Computed values

At the r2SCAN level, GdRu2Ge2 in No. 139 shows an E_f of -0.69 eV/atom.
According to LDA, a 2D sheet of TiSnSSe3 (uniaxial Δa/a0 = +1%, with a the shortest lattice vector) has an average DOS within approximately ±0.2 eV of the Fermi level of 0.216 states/eV per atom, an energy relative to the unstrained structure of 0.742 meV per atom and a uniaxial stress as force per unit width (positive for tension) of 0.609 N/m.
According to HSE06@PBE, AuAlAsI in No. 160 ((0001) in-plane biaxial strain of -0.8%) has a calculated minimum direct energy gap of 1.672 eV.
According to LAK, a 2D sheet of Sb2Ge3O9 (ΔL/L0 = +1.5% along the in-plane direction orthogonal to a shortest lattice vector, other dimensions clamped) has a calculated band gap of 4.81 eV.
At the HSE06@PBE level, Mg2CdZnS4 in Pm (+0.75% biaxial strain in the (010) plane) shows a calculated minimum direct energy gap of 3.086 eV.
At the PBEsol level, Mn3PtTe4 in No. 12 (non-spin-polarized) shows a length of lattice vector a of 12.40 Å, a cell length b of 4.084 Å, a lattice parameter c of 7.082 Å, a density of 9.856 g/cm³ and an average nearest-neighbor distance ⟨dNN⟩ of 2.498 Å.
According to PBEsol, BC8 Sn (+1% uniaxial deformation along [001]) has an average DOS within approximately ±0.2 eV of the Fermi level of 0.302 states/eV per atom, an energy relative to the unstrained structure of 0.478 meV per atom and a uniaxial stress (tension positive) of 0.474 GPa.
At the PBE+D3(BJ) level, Mo3ReS6Se2 in No. 8 shows an E_f of -0.78 eV/atom.
At the PBEsol level, a 2D sheet of VOBr (biaxial strain ε∥ = +4%) shows a magnetic moment of 0.67 μB/atom.
At the PBE level, Ge3Si3N8 in No. 9 (external pressure of 20 GPa) shows a volume of 10.6 Å³/atom.
According to SevenNet-l3i5 (machine-learned potential), ScTaO4 in No. 36 ((001) in-plane biaxial strain of +2%) has an energy relative to the unstrained structure of 9.652 meV per atom and a mean biaxial stress (tension positive) of 5.823 GPa.
At the PBEsol level, RuMoN2 in No. 166 shows a volume of 9.6 Å³/atom.
At the LDA level, TaNbAl6 in No. 12 (external pressure of 8 GPa) shows an average DOS within approximately ±0.2 eV of the Fermi level of 0.125 states/eV per atom.
At the r2SCAN level, CdZn3Se2Te2 in No. 6 ((001) in-plane biaxial strain of -1.2%) (remark: doubtful) shows an orientationally averaged effective hole mass (harmonic average) of 0.492 mₑ.
At the PBE+D3(BJ) level, Sc2Bi2Se3 in No. 166 shows an E_f of -0.55 eV/atom.
According to PBE+D3(BJ), ZnSnS3 in No. 148 has an E_f of -0.59 eV/atom.
According to PBE+D3(BJ), RbAu3S2 in No. 12 has a CBM effective mass of 0.38 mₑ.
According to PET-MAD-S 1.6 (machine-learned potential), GeSb2Te4 in No. 119 has a volume of 31.8 Å³/atom.
At the LDA level, Y2GeSiO7 in Cm shows a CBM effective mass of 0.47 mₑ.
According to MS2, HfTaSnS6 in P3m1 has a calculated band gap of 0.00 eV.
At the optB86b-vdW level, FeZn in No. 221 (remark: doubtful: the cell is unstable against strain in DFT) shows a C11 of 57.67 GPa, a C12 of 143.7 GPa and a C44 of 105.1 GPa.
At the SevenNet-0 (machine-learned potential) level, Tl2PBr in P4/mmm (remark: without LO-TO splitting) shows a top zone-centre optical mode of 98 1/cm.
According to PBEsol, CdZnO2 in P3m1 (remark: without LO-TO splitting) has a top zone-centre optical mode of 535 1/cm.
At the r2SCAN level, CoPtAl2 in Fm-3m shows a θD from the mean sound velocity of 432.8 K.
At the LDA level, VCr3Si4 in No. 146 ((0001) in-plane biaxial strain of +0.8%) shows an average DOS within approximately ±0.2 eV of the Fermi level of 0.892 states/eV per atom, an energy relative to the unstrained structure of 2.008 meV per atom and a mean biaxial stress (tension positive) of 3.277 GPa.
At the rVV10 level, SnCdSeTe in No. 160 shows a density of 6.307 g/cm³, an average nearest-neighbor distance ⟨dNN⟩ of 3.005 Å, a length of lattice vector a of 4.353 Å, a lattice parameter c of 21.07 Å and an average nearest-neighbor distance at the 6-coordinate Cd site of 3.008 Å.
According to PBEsol, KVO2S in P4mm (on the lattice of KNbO2S) has a calculated band gap of 0.20 eV.
According to PBE, Fe3Co4Ni2Ge3 in No. 164 has a calculated band gap of 0.00 eV.
According to RPBE, Zn2SeTe in No. 156 has a θD from the mean sound velocity of 231.0 K.
At the PBEsol0 level, ScBi2FeO6 in No. 146 ([11-20], [0001] shear strain component = +4.5%) (remark: not the ground state) shows a highest spin moment of any atom of 3.966 μ_B.
According to vdW-DF-cx, NbMo in No. 221 (remark: without LO-TO splitting) has a top zone-centre optical mode of 260 1/cm.
At the rigid-ion Morse (force field) level, SnGeO4 in Pmn21 shows a volume of 10.6 Å³/atom.